Calculated properties

Fe₂CsP₂ (I4/mmm, tetragonal)
functional: PBEsol+SOC
electronic density of states near the Fermi level (within about 0.4 eV): 0.890 states/eV per atom

V9Mo2 (C2/m), Zr substituting for V (site 3 of 5), 5.56% Zr
functional: r2SCAN meta-GGA
electronic density of states near the Fermi level (within about 0.4 eV): 1.283 states/eV per atom

Cu₆MgO₈ (Fm3̄m, cubic)
functional: MVS
electronic density of states near the Fermi level (within about 0.4 eV): 0.448 states/eV per atom

SnTaHfSe₆ (Cm, monoclinic), V_Se× defect (next to 2 Hf and 1 Ta), 27 atoms per supercell
functional: rVV10
electronic density of states near the Fermi level (within about 0.4 eV): 0.250 states/eV per atom

Al₅Ag₃ (P2/m, monoclinic), V_Al× defect (next to 4 Ag and 8 Al), 32 atoms per supercell
functional: optB88-vdW
electronic density of states near the Fermi level (within about 0.4 eV): 0.343 states/eV per atom

UCo4B (P6/mmm), Sr substituting for U (18-fold site), 1 in 6
functional: r2SCAN meta-GGA
remark: doubtful
electronic density of states near the Fermi level (within about 0.4 eV): 0.862 states/eV per atom
spin polarization around the Fermi energy: -54.51 %
total spin moment m_s of the cell: 11.96 Bohr magnetons
maximum local spin moment: 2.304 Bohr magnetons

AuV₄C₂S (P6̄m2, hexagonal), Ti_V defect (site 2 of 2), 1/16 substitution
functional: HSE06 hybrid DFT
electronic density of states near the Fermi level (within about 0.4 eV): 0.424 states/eV per atom

ZrNi2Si2 (I4/mmm), Au substituting for Si, 1 in 10
functional: HSE12
electronic density of states near the Fermi level (within about 0.4 eV): 0.372 states/eV per atom

Au₄Ti (C2/m, monoclinic), Ru_Ti defect, 1/6 substitution
functional: HSE06 hybrid DFT
electronic density of states near the Fermi level (within about 0.4 eV): 0.255 states/eV per atom
spin polarization around the Fermi energy: 11.25 %
total spin moment m_s of the cell: 6.01 Bohr magnetons
maximum local spin moment: 2.490 Bohr magnetons

GaPd₁₄Mn (P4/mmm, tetragonal), V_Pd× defect (site 4 of 5), 32 atoms per supercell
functional: HSE06 hybrid DFT
electronic density of states near the Fermi level (within about 0.4 eV): 0.515 states/eV per atom
spin polarization around the Fermi energy: -43.62 %
maximum local spin moment: 4.449 Bohr magnetons

PtSn₂TaSe₈ (Pm, monoclinic)
functional: rVV10
electronic density of states near the Fermi level (within about 0.4 eV): 0.296 states/eV per atom

SrPuO4 (R-3m), N substituting for O (4-fold site), 1 in 16
functional: DFT (PBEsol)
remark: doubtful
electronic density of states near the Fermi level (within about 0.4 eV): 0.618 states/eV per atom
spin polarization around the Fermi energy: 99.82 %

AlIn₂Te₄ (I4̄2m, tetragonal)
functional: DFT-LDA
electronic density of states near the Fermi level (within about 0.4 eV): 0.287 states/eV per atom

Ta₂TiSi₂ (P4/mbm, tetragonal), Al_Si defect, 1/12 substitution
functional: HSE12
electronic density of states near the Fermi level (within about 0.4 eV): 0.190 states/eV per atom

Cu₈FeBe₇ (Cmmm, orthorhombic), mid pair
functional: DFT-LDA
electronic density of states near the Fermi level (within about 0.4 eV): 0.405 states/eV per atom
spin polarization around the Fermi energy: -33.72 %
total spin moment m_s of the cell: 3.81 Bohr magnetons
maximum local spin moment: 1.979 Bohr magnetons

RuNi2Cu (P-6m2), neutral Ni vacancy, 36-atom cell
functional: r2SCAN+rVV10
electronic density of states near the Fermi level (within about 0.4 eV): 1.111 states/eV per atom

Zr₄YO₉ (P1, triclinic), S_O defect (site 4 of 9), dopant: S, 11.1%
functional: SCAN
electronic density of states near the Fermi level (within about 0.4 eV): 0.258 states/eV per atom

Sc2MnAgC (P4/mmm), neutral Sc vacancy, 30-atom cell
functional: r2SCAN+rVV10
remark: not the ground state
electronic density of states near the Fermi level (within about 0.4 eV): 0.497 states/eV per atom
spin polarization around the Fermi energy: -6.40 %
total spin moment m_s of the cell: 17.69 Bohr magnetons
maximum local spin moment: 3.231 Bohr magnetons

AuPtSc (I4mm, tetragonal)
functional: DFT-LDA
electronic density of states near the Fermi level (within about 0.4 eV): 0.478 states/eV per atom

CuPdLa₂Ge₂ (P6̄m2, hexagonal), Si_Ge defect (next to 3 Pd), dopant: Si, 12.5%
functional: r2SCAN+D3(BJ)
remark: doubtful
electronic density of states near the Fermi level (within about 0.4 eV): 0.526 states/eV per atom

SrRu4Sb12 (Im-3), In substituting for Sb, 1 in 24
functional: r2SCAN+SOC
electronic density of states near the Fermi level (within about 0.4 eV): 0.501 states/eV per atom

SrIrZnO5 (C2/c), neutral Ir-on-Zn antisite, 32-atom cell
functional: DFT (PBEsol)
electronic density of states near the Fermi level (within about 0.4 eV): 0.578 states/eV per atom
spin polarization around the Fermi energy: -2.53 %
total spin moment m_s of the cell: 0.592 Bohr magnetons
maximum local spin moment: 0.356 Bohr magnetons

Ag5SnSe6 (C2/m)
functional: HSE06 hybrid DFT
electronic density of states near the Fermi level (within about 0.4 eV): 0.346 states/eV per atom

TaPd (P4/nmm)
functional: OFR2
electronic density of states near the Fermi level (within about 0.4 eV): 0.601 states/eV per atom

Nb3Zn (Pm-3n)
functional: r2SCAN meta-GGA
electronic density of states near the Fermi level (within about 0.4 eV): 1.192 states/eV per atom

W₃NbSe₇Te (P3m1, trigonal), S_Se defect (site 4 of 7), 1/21 substitution
functional: r2SCAN+D3(BJ)
electronic density of states near the Fermi level (within about 0.4 eV): 0.265 states/eV per atom

Sc6Ir5Pt (Cmmm), neutral Ir vacancy (site 2 of 3), 36-atom cell
functional: r2SCAN meta-GGA
remark: doubtful
electronic density of states near the Fermi level (within about 0.4 eV): 0.368 states/eV per atom

Zr2InS4 (P2/m), neutral Zr vacancy (site 1 of 2), 28-atom cell
functional: r2SCAN meta-GGA
electronic density of states near the Fermi level (within about 0.4 eV): 0.029 states/eV per atom

GaCu₂AgS₄ (I4̄2m, tetragonal), Sn_Ga defect, 1/4 substitution
functional: r2SCAN+SOC
electronic density of states near the Fermi level (within about 0.4 eV): 0.596 states/eV per atom

HfZrCN (I-4m2)
functional: mBEEF
electronic density of states near the Fermi level (within about 0.4 eV): 0.230 states/eV per atom

B1 ScSe, Nb_Sc defect, 1/16 substitution
functional: DFT (PBEsol)
electronic density of states near the Fermi level (within about 0.4 eV): 0.616 states/eV per atom

Al₂Cu₉Y₃ (C2/m, monoclinic), V_Y× defect (18-fold site), 28 atoms per supercell
functional: DFT (PBEsol)
electronic density of states near the Fermi level (within about 0.4 eV): 0.518 states/eV per atom